Simulation summary

We ran rev-vdW-DF2 on a single hafnium adatom on a bare RuAl(110) surface (remark: the same calculation in r2SCAN+rVV10 missed its lab check on metal adatoms) and found that its adsorption energy referenced to the isolated gas-phase atom (negative if bound) is -7.034 eV.

When the reaction O-H* + Si2Cl6 → O-Si(SiCl3)Cl2* + HCl (first ligand exchange; SiCl3 = trichlorosilyl) on GaAs(110), with one OH on each top Ga and one H on each top As (1.35 nm² cell) is calculated with r2SCAN+rVV10 (remark: not checked against measurements), the E_ads of the unreacted molecule (negative = bound) is -0.85 eV, the reaction energy from separated reactants to separated products is -0.87 eV, the E(adsorbed products) − E(separated reactants), before desorption is -1.09 eV and the desorption energy of the volatile product is 0.22 eV.

When the gas-phase conversion of Ru(OH)F₄ to Ru(OH)₂F₃ via protonolysis by H₂O with release of HF is calculated with transition-state theory with Eckart tunneling on PW6B95-D3(BJ)//ωB97X-D3(BJ) (remark: the same calculation in ωB97M-V missed its lab check on rates; needs a change of spin, so may be far slower; overstated, as the saddle lies below the reactants), the log₁₀(k∞/cm³ molecule⁻¹ s⁻¹) at 100 °C for the quartet pathway is -9.3, the log₁₀(k∞/cm³ molecule⁻¹ s⁻¹) at 200 °C for the quartet pathway is -9.7, the log₁₀(k∞/cm³ molecule⁻¹ s⁻¹) at 300 °C for the quartet pathway is -10.3 and the log₁₀(k∞/cm³ molecule⁻¹ s⁻¹) at 400 °C for the quartet pathway is -10.8.

We ran LAK ΔSCF on r2SCAN geometries on an In atom (neighbours O at 2.12, 2.16, 2.19, 2.20 and 2.21 Å; H at 1.80 Å; nearest metal In at 2.96 Å; 1.8 Å from the defect) at an O vacancy holding two H (charge 0; as two H on metals; the missing O was bonded to 4 In; nearest metals In at 2.1 Å, In at 2.2 Å, In at 2.3 Å, In at 2.4 Å and Ga at 3.2 Å) in amorphous InGaZnO_x (In/Ga/Zn molar ratio 4/1/1) (remark: not checked against measurements; a learned potential made the glass) and found that its In 3d chemical shift in binding energy, referenced to the average of all In sites in the defect-free film is -0.15 eV.

When the dissociation SiH₃Cl* → SiH₂Cl* + H* on the mixed Ru/Si-terminated RuSi(110) surface (CsCl structure) precovered with 2.1 tmm per nm² (0.97 nm² cell, tmm: trimethylenemethane) is calculated with harmonic transition-state theory on optB88-vdW//rev-vdW-DF2 (remark: the same calculation in rev-vdW-DF2 missed its lab check on clean surfaces' barriers), the log10 of the reverse rate constant in s⁻¹ at 300 °C, per site at unit coverages is 9.3 and the log10 γ (reaction probability per gas-phase collision with the surface, no blocking by the layer, 300 °C) is 0.0.

When the etch step (*O)3SiF + HF(g) + H2O(g) → (*O)2SiF2 + *OH + H2O(g) (HF breaking the Si-O back bond, with H2O as the proton's relay; once the site has reacted with 1 HF) on bare α-quartz SiO₂(0001) reconstructed into surface Si–O–Si bridges (1.44 nm² surface cell) is calculated with HSE06-D3(BJ)//r2SCAN+rVV10 with a ωB97M-V cluster correction (remark: r2SCAN+rVV10 missed its lab check on barriers; a better way to the gas may need less), the maximum energy increase from any state to any later state along the reaction path, counting desorption is 0.98 eV.

When Si on Hf's site next to a vacancy of O in HfZrO4 in Pc (polar orthorhombic phase, Hf and Zr in alternate (001) planes, charge +2, at a 3-fold site of O, C1 symmetry, atom: the defect's Si, with 4 O as neighbours) is calculated with r²SCAN, the on-site IFC along the stiffest principal axis (rest of the lattice fixed) is 36.9 eV/Å², the intermediate principal value of the onsite force-constant tensor Φii (all other atoms clamped) is 34.9 eV/Å² and the self-force constant along the softest principal axis with the rest of the lattice frozen is 29.2 eV/Å².

When a freestanding (111)-oriented Hf₀.₅Zr₀.₅O₂ thin film 6 cation layers thick, cut from the ferroelectric orthorhombic Pca2_1 phase (polar axis c, Hf and Zr in alternate planes, with 1 × (OH⁻ added on the positive face and H⁺ added on the negative face), doped with 1 Si for Hf per 45 Å² cell, dopants in the outermost cation layer at the polarization's positive face) is calculated with one-shot HSE06 on r2SCAN+rVV10 orbitals and geometries (remark: not checked against measurements), the solution energy with α-cristobalite consumed and monoclinic HfO₂ released is 0.873 eV per Si.

We ran HISS on La incorporated on the Zr sublattice (La_Zr) in monoclinic ZrO₂ in P2₁/c, No. 14 (total magnetic moment 3 μB for q = +2 and 2 μB for q = +1) (remark: the same atoms are lower as another defect; such values missed their lab check) and found that its vertical emission energy for radiative capture of an electron by the defect in charge state +2 is 3.81 eV.

When the band of the Pt-O stretch of O bonded to Pt and Ru (mixed with the symmetric Pt-O stretch of O bonded to three Pt; 2 modes per cell) at the reacting site after the step RuO4 → RuO3* + O* on adsorbate-free Pt(111) (cell area 1.1 nm²) is calculated with rev-vdW-DF2 (remark: the product may have lower forms), the average length of the stretching bonds is 2.050 angstrom.

When gaseous NbF4(NEtMe) (name: (ethylmethylamido)tetrafluoroniobium) is calculated with ωB97M-V//ωB97X-D3(BJ), the N(2p) character of the hole left by vertical ionisation is 59 %, the H(1s) character of the hole left by vertical ionisation is 12 %, the Nb(4d) character of the hole left by vertical ionisation is 10 %, the C(2p) character of the hole left by vertical ionisation is 10 %, the F(2p) character of the hole left by vertical ionisation is 7 % and the root-mean-square (RMS) radius of the orbital from which the electron is removed in vertical ionization is 1.7 angstrom.

When the ligand transfer O* + MoF6 → O-MoF5* + F*, which hands F to a top Y atom (originally bonded to 5 O) on bare bixbyite Y2O3(111) (1.94 nm² cell) is calculated with r2SCAN+rVV10 (remark: not checked against measurements; a higher saddle may lie on the way; its electronic state is in doubt; the barrier may be largely the molecule's release from another site), the activation energy of the reverse reaction is 0.54 eV.

When diffusion of O along the (101̄2)[12̄10] symmetric tilt GB in hcp Ti is calculated with GGA-PBEsol (remark: the same calculation in r2SCAN missed its lab check; not relaxed in its magnetic state), the ΔE for moving the solute from its most stable bulk Ti site to the segregation site (negative = downhill) is -0.08 eV.

We ran r²SCAN on polar orthorhombic HfO₂ (space group 29) with cation-site Sc at 6.25% and compensating O vacancies on 1.56% of the O sublattice ((111) film, biaxial strain ε = +1%, one Hf₃₀Sc₂O₆₃ quasirandom cell, lowest-lying unconstrained +P to −P path found, 32 f.u.) (remark: not checked against measurements) and found that its ferroelectric switching barrier is 39.0 meV per formula unit.

We ran r²SCAN on Mn substituting for Al at the coincidence interface of Al₃Sc(111) with Si-terminated 3C-SiC(111) (ground-state solute site, one solute per 1.16 nm² of interface, lattice-matched at 4:13 surface cells with a 13.9° twist, SiC strained by 4.1% and 4.1%) (remark: an idealized interface, with no sites tried inside the SiC) and found that its Voronoi volume of the Mn solute is 17.3 Å^3.

We ran r²SCAN on a Zn atom (bonded to 5 O at 1.93 to 2.36 Å) in amorphous In-Zn oxide (In:Zn = 5:1) (defect-free, quenched sample 3) (remark: such values missed their lab check; a learned potential made the glass) and found that its ⁶⁷Zn NQCC (C_Q) is 17.0 MHz and its quadrupolar asymmetry parameter ηQ is 0.46.